Calculated properties

VO₂(M1) was studied in r²SCAN+U, where its shear modulus equals 100 GPa and its Young's modulus equals 257 GPa.
Within r²SCAN, FeRh₃Al₄ intermetallic (Im-3m) is found to have a shear modulus of 125 GPa and a Young's modulus of 310 GPa.
Within r²SCAN+U, manganese tin oxide (Mn₂Sn₃O₈) (C2/m) is found to have a shear modulus of 44 GPa and a Young's modulus of 119 GPa.
Rb2NaP (P63/mmc) was studied in r²SCAN+rVV10, where its shear modulus equals 11 GPa and its Young's modulus equals 27 GPa.
Within r²SCAN, inverse spinel Zn₂SnO₄ (Imma) is found to have a shear modulus of 65 GPa and a Young's modulus of 173 GPa.
copper magnesium vanadium oxide (Cu₃MgV₄O₁₄) (P1) was studied in r²SCAN+U+rVV10, where its shear modulus equals 30 GPa and its Young's modulus equals 79 GPa.
Ca₂AsF (Pmmn) was studied in r²SCAN, where its shear modulus equals 33 GPa and its Young's modulus equals 82 GPa.
Within r²SCAN, scandium titanium nitride (ScTi₂N₃) (P-3m1) is found to have a shear modulus of 190 GPa and a Young's modulus of 461 GPa.
yttrium hafnium nitride (Y₃HfN₄) (Cmmm) was studied in r²SCAN, where its shear modulus equals 147 GPa and its Young's modulus equals 353 GPa.
Within r²SCAN, ThFe₃Al₂ intermetallic (Cmmm) is found to have a shear modulus of 66 GPa and a Young's modulus of 165 GPa.
Within r²SCAN, vanadium gallium carbide (V₃Ga₂C) (P4₁32) is found to have a shear modulus of 124 GPa and a Young's modulus of 311 GPa.
Within r²SCAN, NbFeSb half-Heusler is found to have a shear modulus of 89 GPa and a Young's modulus of 229 GPa.
CaFe₆Ga₆ intermetallic (Immm) was studied in r²SCAN, where its shear modulus equals 68 GPa and its Young's modulus equals 169 GPa.
Within r²SCAN, L10 TiGa (P4/mmm) is found to have a shear modulus of 81 GPa and a Young's modulus of 201 GPa.
Within r²SCAN, LaRh₂B₂C (I4/mmm) is found to have a shear modulus of 62 GPa and a Young's modulus of 169 GPa.
Within r²SCAN+U, Mg4VO5 (R-3m) is found to have a shear modulus of 129 GPa and a Young's modulus of 309 GPa.